Simulation summary

1. a-SiO<sub>2</sub> with a surface OH coverage of 4.1 per nm², reaction O-H* + MoOF4 → O-MoF4(OH)*, 1.45 nm² periodic slab model: optB88-vdW//r²SCAN+rVV10 (remark: not checked against measurements; one patch of a glass that a learned potential made; the slab has a lower form) ΔE<sub>r</sub> for forming the adsorbed products from the non-interacting reactants -0.40 eV
2. L10 PdZn: PBEsol + Boltzmann transport (remark: the same calculation in r2SCAN missed its lab check) ρ<sub>ph</sub> along the a axis at 373 K 5.97 micro-ohm cm, c-axis phonon-limited resistivity at 373 K 3.14 micro-ohm cm, direction-averaged phonon-limited resistivity at 373 K 4.59 micro-ohm cm
3. bare Ru(0001), reaction Ru(EtCp)2 → C14H17Ru* + H* (by C-H scission; Ru(EtCp)2 = bis(ethylcyclopentadienyl)ruthenium) at a full inhibitor layer of acetic acid (bound by AcOH → C2H3O2* + ½ H2; 7.6 per nm²), less one molecule per cell,, 1.57 nm² cell: r²SCAN+rVV10 Bader charge of the reacting Ru atom at the transition state 0.09 e, Bader charge of the reacting C atom at the transition state -0.12 e, Bader charge of the reacting H atom at the transition state 0.03 e
4. the aqueous cleavage of the Si-C bond of Si(OH)3-CH2NH2 (a cluster model of a low-k film, as made or after a plasma) by HF, 3 further explicit waters, etchant at 1 mol/L, associative path: DLPNO-CCSD(T)/CBS//B3LYP-D4 plus ωB97M-V/SMD solvation (remark: this method missed its lab check; the change with temperature is unreliable) log10 of the reaction rate per bond in 1/s from the Eyring equation at 80 °C with 1 M etchant -3.1
5. CH3CH2CH3 adsorbed on Sc/Si-terminated ScSi(010) (axes c < a < b): r²SCAN+rVV10//rev-vdW-DF2 (remark: the same calculation in rev-vdW-DF2 missed its lab check on binding energies; the program warned about an electronic state) harmonic ΔG<sub>ads</sub> at 200 °C, 10 Pa 0.62 eV, harmonic ΔG<sub>ads</sub> at 300 °C, 10 Pa 0.86 eV, harmonic ΔG<sub>ads</sub> at 400 °C, 10 Pa 1.09 eV
6. GeAsSe (space group Pnna), P-on-Se substitution: DD-RSH-CAM (remark: this method missed its lab check) most positive stable charge state 1 e, minimum stable charge q<sub>min</sub> -1 e
7. gaseous Hf(N(CH3)2)3Cp: ωB97X-D3(BJ) molecular dipole moment 0.23 D
8. bare tetragonal SrTiO3(001), TiO2-ended, etch step *OH + *OH → *O + H2O(g) (H2O forming from OH and a neighbouring OH; once the site has reacted with 2 HBr), 1.21 nm² cell: transition-state theory on HSE06-D3(BJ)//r²SCAN+rVV10 (remark: not checked against measurements; the initial surface may have a lower form; the products lie above the transition state) log10 of the rate coefficient for barrier crossing in s⁻¹ at 25 °C -2.3, log10 of the rate coefficient for barrier crossing in s⁻¹ at 250 °C 4.2, log10 of the rate coefficient for barrier crossing in s⁻¹ at 600 °C 7.6
9. elementary step CH<sub>3</sub>Br* + * → CH<sub>3</sub>* + Br* on Mo(111): optB88-vdW//rev-vdW-DF2 (remark: the same calculation in rev-vdW-DF2 missed its lab check) E<sub>TS</sub> − E<sub>IS</sub>, with the adsorbed reactant as initial state 0.09 eV, apparent activation energy relative to the gas-phase reactant -0.65 eV
10. step HF* + O* → OH* + F* on the (211) facet of Rh: harmonic transition-state theory on rev-vdW-DF2 (remark: this method missed its lab check on barriers) log10 of the reverse reaction rate per site in s⁻¹ at unit coverages and 300 °C 7.0
11. antipolar orthorhombic Hf<sub>0.5</sub>Zr<sub>0.5</sub>O<sub>2</sub> (Pbca) with 3.12 cat.% Al, 3.12 cat.% Ga and charge-compensating oxygen vacancies (1.56% of O sites), stress-free, Hf<sub>15</sub>Zr<sub>15</sub>AlGaO<sub>63</sub> SQS supercell, one configuration: DFT-PBEsol (remark: not checked against measurements) min(a<sub>pc</sub>, b<sub>pc</sub>, c<sub>pc</sub>) 4.995 angstrom, second-longest pseudocubic lattice parameter 5.054 angstrom, longest pseudocubic axis 5.210 angstrom
12. NiAs-type nickel bismuthide, at the r2SCAN equilibrium geometry: PBEsol + Boltzmann transport with a constant mean free path (remark: the same calculation in r2SCAN missed its lab check) low-field Hall coefficient R<sub>0</sub> for H ∥ a at T = 295 K -0.676 ×10⁻¹⁰ m³/C, weak-field ordinary Hall constant at 295 K for a c-axis field (positive if hole-like) -1.23 ×10⁻¹⁰ m³/C, orientationally averaged weak-field ordinary Hall coefficient at 295 K -0.862 ×10⁻¹⁰ m³/C
13. β-gallium oxide, complex of a C-on-O substitution and an O vacancy defect, charge +1, spin 1/2, on the O site with 3 Ga at a mean 1.91 Å and the O site with 4 Ga at a mean 2.01 Å, about Cs symmetry, nucleus: O with 4 Ga at 1.87 to 2.18 Å, 2.83 Å from the atom with the most spin, mean of 2 alike: r²SCAN on HSE06 geometries (remark: this charge is never the stable one; the sign means little, as η is near 1) ¹⁷O quadrupole coupling constant 2.92 MHz
14. interstitial H near the interface of pseudomorphic Si<sub>0.75</sub>Ge<sub>0.25</sub> on Si(001), 6.8 Å on the Si side of interface 1, coordinated by 2 Si at charge +1 and by 1 Si at charge -1: DFT (r2SCAN) (remark: one site in one model; the same calculation in HSE06 missed its lab check) (+1/-1) charge transition level above the VBM of Si<sub>0.75</sub>Ge<sub>0.25</sub> 0.30 eV
15. monoclinic hafnium oxide, Sr-on-Hf substitution, net spin moment: 1 μB for charge +1, 0 μB for charge 0, metastable defect configuration for charge 0: HISS (remark: the host also self-traps holes; such values missed their lab check) vertical valence-band-to-defect transition energy, initial charge +1 2.67 eV
16. H-covered Si(111) (one H on each first-layer Si) after incorporating 5.2 HCl units per nm² of surface, recoil ejection of SiCl3 from the surface, single 6.102 eV recoil event, entire SiCl<sub>3</sub> fragment knocked perpendicularly away from the surface, initially held by 1 Si–Si bond with its Si atom 1.72 Å lower than the highest atom, lateral cell area 1.15 nm², 0 K: r²SCAN molecular dynamics Δz(SiCl<sub>3</sub>, t = 18.39 fs) 0.54 angstrom, Δz(SiCl<sub>3</sub>, t = 35.99 fs) 1.02 angstrom, Δz(SiCl<sub>3</sub>, t = 55.79 fs) 1.52 angstrom, Δz(SiCl<sub>3</sub>, t = 77.79 fs) 2.02 angstrom, Δz(SiCl<sub>3</sub>, t = 104.19 fs) 2.52 angstrom, Δz(SiCl<sub>3</sub>, t = 137.19 fs) 3.01 angstrom